Compound & Symmetry & Method & Result & experiment \\
\hline
CoPd & P$\bar{6}$m2, No. 187 & r2SCAN & net magnetic moment 1.15 μB per atom & CoPd (phase not stated): saturation moment per atom 1.16 μB \\
SnSiS$_2$F$_2$ & Pmn2$_1$, No. 31 & LDA & mean electron effective mass 0.97 electron masses & - \\